DFT results

Task: estimate the PBEsol result for AgInSiSe4 in I-4.
Answer: hole effective mass (harmonic mean over directions) 0.353 mₑ, shear modulus (VRH average) 19.18 GPa, Young's modulus E in the Hill approximation 48.68 GPa, elastic constant C11 52.09 GPa and elastic constant C12 27.54 GPa

Task: estimate the PBEsol+U result for CaZrO3 in R-3 (remark: doubtful).
Answer: hole effective mass (harmonic mean over directions) 2.391 mₑ

Task: estimate the r2SCAN result for AgScSe2 in I-42d (remark: doubtful).
Answer: hole effective mass (harmonic mean over directions) 1.425 mₑ

Q: What does r2SCAN give for MgZnTl2F6 in Fm-3m (remark: doubtful)?
A: The hole effective mass (harmonic mean over directions) is 1.724 mₑ.